compound & system & method & remark & result \\
\hline
a-SiO$_{2}$ with 4.1 OH/nm² & etch step (*O)Si(OH)3 + H2O(g) → *OH + Si(OH)4(g) (H2O breaking the last Si-O back bond, with a neighbouring group of the surface as the proton's relay; once the site has reacted with 1 H2O), initial d(Si–O) = 1.61, 1.62, 1.63, 1.64 Å at one Si site, 1.45 nm² supercell & r2SCAN+rVV10 & one patch of a glass that a learned potential made; one site of one small amorphous model; the surface is metastable, as it has a lower form & Si-O distance at the transition state (a bond that the reaction forms) 1.78 Å; O-H distance at the transition state (a bond that the reaction forms, shorter of two) 1.09 Å; O-H distance at the transition state (a bond that the reaction forms, longer of two) 1.31 Å; O-H distance at the transition state (a bond that the reaction breaks, shorter of two) 1.10 Å; O-H distance at the transition state (a bond that the reaction breaks, longer of two) 1.36 Å; Si-O distance at the transition state (a bond that the reaction breaks) 2.13 Å \\
hydrogen-passivated Si(100)-2×1 surface with one hydrogen atom on each dimer atom & etch step (*Si)2(*SiH)Si(OCH3) + H2O(g) → (*Si)2Si(OCH3)(OH) + *SiH2 (H2O breaking the Si-Si dimer bond), 1.18 nm² surface cell & r2SCAN+rVV10 & - & Si-O distance at the transition state (a bond that the reaction forms) 1.94 Å; Si-H distance at the transition state (a bond that the reaction forms) 2.19 Å; O-H distance at the transition state (a bond that the reaction breaks) 1.01 Å; Si-Si distance at the transition state (a bond that the reaction breaks) 3.13 Å; lower bound on the transition state's imaginary frequency 227 cm-1 \\
β-Si$_{3}$N$_{4}$(0001) with a NH$_{2}$ coverage of 6.0 nm⁻² and a NH coverage of 6.0 nm⁻² & etch step (*N)2(*NH)SiF + H2O(g) → (*N)(*NH)SiF(OH) + *NH (H2O breaking the Si-N back bond (to *N)), 1.50 nm² surface cell & r2SCAN+rVV10 & - & Si-O distance at the transition state (a bond that the reaction forms) 1.87 Å; N-H distance at the transition state (a bond that the reaction forms) 1.26 Å; O-H distance at the transition state (a bond that the reaction breaks) 1.33 Å; Si-N distance at the transition state (a bond that the reaction breaks) 1.89 Å; lower bound on the transition state's imaginary frequency 1247 cm-1 \\
Si0.5Ge0.5(100), with OH on each dimer's Si and H on its Ge, on alternate sides of the row & etch step (*Ge)(*GeH)(*Si)Si(OH) + H2O(g) + H2O(g) → (*GeH)(*Si)Si(OH)2 + *GeH + H2O(g) (H2O breaking the Si-Ge back bond, with a second H2O as the proton's relay), at the Si that starts bonded to O at 1.66, Si at 2.36, Ge at 2.39 and Ge at 2.47 Å, whose 2.39 Å bond breaks, 1.22 nm² cell & r2SCAN+rVV10 & one random arrangement of the alloy & Si-O distance at the transition state (a bond that the reaction forms) 1.70 Å; O-H distance at the transition state (a bond that the reaction forms) 1.03 Å; Ge-H distance at the transition state (a bond that the reaction forms) 1.83 Å; O-H distance at the transition state (a bond that the reaction breaks, shorter of two) 1.20 Å; O-H distance at the transition state (a bond that the reaction breaks, longer of two) 1.48 Å; Si-Ge distance at the transition state (a bond that the reaction breaks) 3.50 Å \\